Simulation summary

Calculations on monoclinic SrSbSe2F (P21/c, monoclinic) with r²SCAN+rVV10 yield an energy of formation of -1.9 eV/atom. Calculations on tetragonal LuAgSe2 (P-421m, tetragonal) with r²SCAN yield a density of 7.79 g/cm³, an energy above competing phases of 5 meV/atom and a cohesive energy of 4.42 eV/atom. In the lab, LuAgSe2 (orthorhombic, AgErSe2 type, P212121) shows a density of 7.64 g/cm³ (X-ray density).